Simulation summary

RPA@PBEsol//r2SCAN+rVV10 run on SiH4 on β-Si3N4(0001) with 6.0 Si-H and 6.0 NH per nm², coverage 0.67 per nm², intact (remark: not checked against measurements) finished: energy of adsorption, negative when adsorption is favorable = -0.14 eV
scalar-relativistic CCSD(T) run on isolated system of one neutral technetium atom and one neutral lanthanum atom, lowest electronic state found, head-on collision, by centre-of-mass energy (remark: not checked against measurements; less sure, as one determinant describes the pair poorly) finished: turning-point distance for a collision energy of 1000 eV = 0.714 angstrom
r2SCAN+rVV10 run on unsupported (001) slab of rutile TiO2 (space group P42/mnm) containing 10 cation layers, at +2% biaxial strain, bare (remark: not checked against measurements; these methods wrongly put other TiO2 phases below rutile) finished: energy relative to the bulk rutile (P42/mnm) phase without strain = 475.8 meV per cation, energy of the equally strained crystal that it was cut from relative to the bulk rutile (P42/mnm) phase without strain = 29.4 meV per cation
rev-vdW-DF2 run on bare (110)-oriented molybdenum surface, ordered monolayer of the carboxylic acid C13H23F3O2 (R-COOH → RCOO* + ½ H2, R = 12,12,12-trifluorododecyl), 4.09 molecules per nm², 2 per cell (remark: not checked against measurements; a carboxylate has bent over, and binds through its carbon too) finished: SAM formation energy per molecule vs the unfunctionalized surface and gas-phase precursor (negative if exothermic) = -3.32 eV, grafting energy per unit area from the vapour onto the ungrafted surface (negative = favourable) = -13.6 eV/nm²
r2SCAN on HSE06 geometries run on monoclinic hafnium oxide (space group No. 14), iron atom occupying a hafnium lattice site, charge -2, spin 2, about C1 symmetry, nucleus: O with 2 Hf at 1.96 to 2.05 Å and 1 Fe at 2.09 Å, 2.09 Å from the atom with the most spin finished: ¹⁷O quadrupole coupling constant = 0.44 MHz, Voronoi spin population of the atom = 0.047 electrons
PBEsol on HSE06 geometries run on diamond cubic Si (space group Fd-3m), Cu on Si's site, charge +1, spin 1, about C3v symmetry, nucleus: Si with 3 Si at 2.34 to 2.38 Å and 1 Cu at 2.35 Å, 2.35 Å from the atom with the most spin, mean of 3 alike (remark: the ground state is unsure; the isotropic part lacks core polarization) finished: ²⁹Si a_iso = -37.2 MHz, anisotropic ²⁹Si hyperfine constant b (A∥ = a + 2b) = -10.8 MHz
ωB97X-D3(BJ) run on gaseous P(NH2)2⁺, singlet, cation of: diamidophosphorus finished: P–N distance (center to ligand) = 1.608 angstrom, ∠N–P–N = 104 °
PBEsol ΔSCF on r2SCAN+rVV10 geometries run on (111)-oriented CoSi2 with a bare surface ending in the atomic planes Si, Co, Si, surface Si atom (bonded to 4 Co and Si, and to Ti of the adsorbate; 1.5 Å below the adsorbate-free surface's top heavy atom) beside reacted TiCl4 (split into Cl3Ti (on Co and Si) and Cl (on Co and Si)), coverage 0.91 per nm² (remark: its lab check passed, but had no case like this; other products may be lower) finished: Si 2p3/2 core-level binding energy relative to EF (calibrated against one experimental peak) = 99.70 eV, Si 2p3/2 CLS relative to the substrate component = 0.12 eV